First-principles data

| compound | system | theory | remark | static permittivity perpendicular to c (at fixed strain) | static permittivity along c (at fixed strain) |
|---|---|---|---|---|---|
| wurtzite GaN alloyed with Ca and Zr at 25% and 25% of the cation sites, respectively | zero stress, one Ga24Ca12Zr12N48 special quasirandom structure (SQS) | HSE06 hybrid DFT | not checked against measurements | 11.42 | 14.43 |